First-principles data

NaTaN2 (I-42d), neutral N vacancy, 32-atom cell by DFT (r2SCAN) -> displacement d_max of the most displaced host atom 0.301 Å
rhombohedral CsAlC2O6 (R-3, No. 148), neutral aluminum self-interstitial, 40-site supercell by hybrid DFT (HSE06) -> displacement d_max of the most displaced host atom 1.292 Å
monoclinic Sc4GeCBi (P21/m, No. 11), neutral germanium self-interstitial, 28-site supercell by DFT (r2SCAN) -> displacement d_max of the most displaced host atom 1.157 Å
orthorhombic NaAlP2S6 (Fdd2, No. 43), neutral sodium self-interstitial, 40-site supercell by DFT (r2SCAN) -> displacement d_max of the most displaced host atom 0.166 Å
La8Ge5As (I-4), neutral C interstitial, 28-atom cell by DFT (r2SCAN) -> displacement d_max of the most displaced host atom 0.317 Å
orthorhombic GaBP2 (Pmc21, No. 26), neutral gallium self-interstitial, 32-site supercell by DFT (r2SCAN) -> displacement d_max of the most displaced host atom 1.191 Å
hexagonal LuFe2 (P63/mmc, No. 194), neutral interstitial hydrogen, 36-site supercell by DFT (PBEsol) -> displacement d_max of the most displaced host atom 0.106 Å
V3O7 (Pmmn), neutral V vacancy (7-fold site), 40-atom cell by rVV10 -> displacement d_max of the most displaced host atom 0.487 Å
Sc6NbO12 (R-3), neutral H interstitial, 38-atom cell by DFT (r2SCAN) -> displacement d_max of the most displaced host atom 0.225 Å
tetragonal Ba8Bi5Se (I-4, No. 82), neutral interstitial helium, 28-site supercell by DFT (r2SCAN) -> displacement d_max of the most displaced host atom 0.057 Å
monoclinic LuScTa2O8 (C2, No. 5), neutral lutetium self-interstitial, 24-site supercell by DFT (r2SCAN) -> displacement d_max of the most displaced host atom 0.367 Å
rhombohedral Mg3Zn4S5Se2 (R3m, No. 160), neutral interstitial copper, 42-site supercell by DFT (r2SCAN) -> displacement d_max of the most displaced host atom 0.326 Å
Cs2PoBr6 (Fm-3m), neutral Cs interstitial, 36-atom cell by DFT (r2SCAN) -> displacement d_max of the most displaced host atom 0.795 Å
trigonal InMnGaF6 (P312, No. 149), neutral fluorine self-interstitial, 27-site supercell by DFT (r2SCAN) -> displacement d_max of the most displaced host atom 0.923 Å
trigonal NbWV2S8 (P3m1, No. 156), neutral interstitial oxygen, 36-site supercell by r2SCAN+D3(BJ) -> displacement d_max of the most displaced host atom 0.834 Å
Zr3AlO (Cmcm), neutral H interstitial, 30-atom cell by DFT (r2SCAN) -> displacement d_max of the most displaced host atom 0.032 Å